Computed values

crystal  system  functional  pre-kick mean N-Mo bond length to the surface [Å]  q(N) of the kicked atom (Bader partitioning, before recoil) [e]  mean Bader charge ⟨q_Mo⟩ of its bonding partners before the recoil [e]
initially bare Mo(110), then modified (added N: 14.3 per nm²)  recoil ejection of N from the surface, kick along the outward normal to the N atom, which has 2 N-Mo bonds to the surface and is outermost, 0.84 nm² cell at 0 K  DFT-r2SCAN  1.88  -1.03  1.38